crystal & space group & case & theory & remark & work function Φ [eV] \\
\hline
Mg5ZnGa6 & Immm & (001) surface, 12.7 Å film & PBEsol & doubtful & 3.85 \\
Sc3TiIr4 & P4/mmm, no. 123 & (110) surface plane, 6.6 Å thick layer & BLYP & - & 3.50 \\
SrMg2PtGa & I4mm, no. 107 & (100) surface plane, 8.7 Å thick layer & rev-vdW-DF2 & - & 3.57 \\
Ni8Al & I4/mmm & (001) surface, 7.0 Å film & PBEsol & - & 4.98 \\
In4SnTe5 & I4/mmm, no. 139 & (100) surface plane, 8.8 Å thick layer & PBEsol & - & 4.47 \\
AuCu3Al2 & I41/amd & (001) surface, 11.5 Å film & HSE12s & - & 4.49 \\
ScHfTi2Sb2 & I4mm & (100) surface, 7.9 Å film & HSE06 & - & 3.91 \\
Mn2AuN & R-3m, no. 166 & (11-20) surface plane, 4.3 Å thick layer & PBEsol+SOC & doubtful & 4.42 \\
La2PdGa & P4/mmm & (110) surface, 10.3 Å film & TASK & - & 2.03 \\
MgTiCuIn & P4mm, no. 99 & (110) surface plane, 4.3 Å thick layer & PBEsol & - & 3.91 \\
HfNbPd & P4/nmm, no. 129 & (100) surface plane, 5.1 Å thick layer & r2SCAN+D3(BJ)-ATM+SOC & - & 3.72 \\
HfTe4 & P4/mcc, no. 124 & (110) surface plane, 13.8 Å thick layer & PBEsol & - & 4.45 \\
La3Cu2Sn2 & Immm, no. 71 & (100) surface plane, 10.9 Å thick layer & BEEF-vdW & - & 3.63 \\
YbAl2Ge2 & - & (0001) film, around 14 angstroms thick, outermost aluminum swapped out for cadmium & r2SCAN & - & 4.22 \\
BaPdIn & P-62m, no. 189 & (10-10) surface plane, 6.7 Å thick layer & PBEsol & - & 2.33 \\
FeCoHfSi2 & I-4m2, no. 119 & (100) surface plane, 7.5 Å thick layer & r2SCAN & - & 4.64 \\
MgAu2AgAl2 & P-3m1, no. 164 & (10-10) surface plane, 11.6 Å thick layer & r2SCAN & - & 4.73 \\
TaMoO4 & Cmmm, no. 65 & (100) surface plane, 13.9 Å thick layer & HISS & - & 4.22 \\
HfPt2 & I4/mmm, no. 139 & (100) surface plane, 8.6 Å thick layer & PBEsol & - & 4.23 \\
Ti2V4W3 & P-3m1, no. 164 & (11-20) surface plane, 8.7 Å thick layer & r2SCAN & - & 4.75 \\
VGe2 & P6222 & (11-20) surface, 6.3 Å film & PBEsol & - & 4.23 \\
YNiAl3 & Pnma, no. 62 & (001) surface plane, 5.3 Å thick layer & PBEsol & - & 3.15 \\
La2Rh2Pd & P4/mbm, no. 127 & (100) surface plane, 11.0 Å thick layer & HSE06 & - & 2.87 \\
TaRuCo & P6_3/mmc, no. 194 & (10-10) surface plane, 7.3 Å thick layer & r2SCAN & - & 3.99 \\
Sc3Ir2In3 & - & (10-10) film, approximately 13 Å thick, indexed in the ordered unit cell, with Mg on the outermost Sc sites & PBEsol & - & 3.90 \\
Y3NiIn5 & P-62m, no. 189 & (10-10) surface plane, 6.4 Å thick layer & HSEsol & - & 3.82 \\
CaZnGe & P-62m, no. 189 & (10-10) surface plane, 11.9 Å thick layer & PBEsol & - & 2.82 \\
GdFeO3-type YVO3 & - & (001) surface plane, 10.4 Å thick layer & r2SCAN & - & 3.42 \\
Sc6MnAs2 & P-62m, no. 189 & (10-10) surface plane, 12.5 Å thick layer & LDA & - & 3.16 \\
Pt4Cu & I4/m, no. 87 & (110) surface plane, 12.9 Å thick layer & r2SCAN+SOC & - & 5.35 \\
ZrSnTe4 & Imma, no. 74 & (110) surface plane, 14.0 Å thick layer & LDA & - & 5.47 \\
NbWSi2C4 & P3m1, no. 156 & (11-20) surface plane, 4.7 Å thick layer & vdW-DF2 & - & 4.74 \\